{"formula": "TiTaNiAu", "sg": "P4mm", "xc": "PET-OMat-S (machine-learned potential)", "remark": "without LO-TO splitting", "highest zone-center phonon [cm-1]": 265}
{"formula": "Zr6AuAg", "sg": "I4/mmm", "xc": "EAM (force field)", "remark": "without LO-TO splitting", "highest zone-center phonon [cm-1]": 192}
{"formula": "lanthanum copper fluoride LaCu2F6", "sg": "C2/m", "xc": "SevenNet-l3i5 (machine-learned potential)", "remark": "without LO-TO splitting", "highest zone-center phonon [cm-1]": 405}
{"formula": "Pt2PdNi4", "sg": "R3m", "xc": "PET-OMat-S (machine-learned potential)", "remark": "without LO-TO splitting", "highest zone-center phonon [cm-1]": 274}